* famatinite Cu<sub>3</sub>S<sub>4</sub>Sb: r2SCAN+rVV10 negative of the reaction energy for O<sub>2</sub> uptake 4.01 eV per molecule, gravimetric O<sub>2</sub> uptake in the first step 7.3 %
* MnB2O4 (I-4): r2SCAN+U+rVV10 density 3.84 g/cm^3, energy relative to competing phases 23 meV per atom
* tetragonal Ba<sub>2</sub>CsInO<sub>9</sub>Pa<sub>2</sub> (P4/mmm, No. 123): r2SCAN formation energy per atom -3.19 eV atom⁻¹
* monoclinic BeF<sub>6</sub>RbY (P2<sub>1</sub>/m, No. 11): r2SCAN total magnetic moment per atom 0.00 μ_B/atom
* orthorhombic Au<sub>4</sub>Ga<sub>2</sub>MgSc<sub>2</sub> (Amm2, No. 38): r2SCAN total magnetic moment per atom 0.00 μ_B/atom
* NiMnCr2O6 (R3): PBE density 5.39 g/cm^3, energy relative to competing phases 23 meV per atom, cohesive energy E<sub>c</sub> 5.20 eV atom⁻¹
* Li7MgN3 (R-3m): r2SCAN mean atomic volume 8.9 Å^3/atom
* BaSiAs2 (I-42d): r2SCAN+rVV10 computed bandgap energy 0.77 eV
* Rb2Sr2PbTe (P4mm): r2SCAN total magnetic moment per atom 0.00 μ_B/atom
* monoclinic B<sub>3</sub>O<sub>6</sub>Sc (C2, No. 5): r2SCAN total magnetic moment per atom 0.00 μ_B/atom
* tetragonal ClLuS (P4<sub>2</sub>/mmc, No. 131): HSE06 computed bandgap energy 3.25 eV
* CaBe2(BO3)2 (C2/c): r2SCAN density 2.80 g/cm^3, energy relative to competing phases 44 meV per atom, cohesive energy E<sub>c</sub> 6.46 eV atom⁻¹